Simulation summary

crystal, space group, case, functional, remark, result
Ta3Co4Be8 intermetallic, Fm-3m, -, r²SCAN, -, volume 10.4 Å³/atom
Ag3Ni2O6, P63/mcm, -, r²SCAN, -, shear modulus 35 GPa; Young's modulus 97 GPa
GeSeS, C2/c, -, r²SCAN+D4, -, net moment 0.00 μB/atom
Ba5Sr2O5(O2)2, I4/mmm, -, r²SCAN, -, "electronic permittivity 3.68; lowest optical vibration at Γ 36 cm⁻¹; highest vibration at Γ, with the longitudinal shift 940 cm⁻¹"
Na14Cd3Sb4O20, P-1, -, r²SCAN, -, energy of formation -1.71 eV/atom
Co7Si18 (cobalt silicide), R-3m, -, r²SCAN, -, density 4.52 g/cm³; states at Fermi level 0.28 per eV per atom
Sr2CdGe3(PO4)6, C2/c, -, r²SCANh, -, computed band gap 5.26 eV
Sc2Hf2ZrSi3 (scandium hafnium zirconium silicide), Cmcm, (001) face, r²SCAN, -, work function 3.26 eV
CdS2O6F2, P-3, -, HSE06, -, computed band gap 6.55 eV
Ge4Si4B9As8N9(0001) surface, P3m1, -, r²SCAN, -, surface energy 0.03 J/m2
Pt7Al intermetallic, Fm-3m, -, r²SCAN, -, shear modulus 67 GPa; Young's modulus 185 GPa
Ag3CuS3 (silver copper sulfide), P63/m, spin-restricted, r²SCAN, -, volume 25.8 Å³/atom
AgSO3(10-11) surface, P321, -, r²SCAN+rVV10, may be polar, surface energy 0.41 J/m2
LiRuAlSi (lithium ruthenium aluminum silicide), F-43m, -, r²SCAN, -, volume 12.7 Å³/atom
Au2Al3Pb, P-3m1, -, r²SCAN, -, energy of formation -0.35 eV/atom
Tl2SnO3 (thallium tin oxide), Cmcm, -, HSE06, -, computed band gap 2.09 eV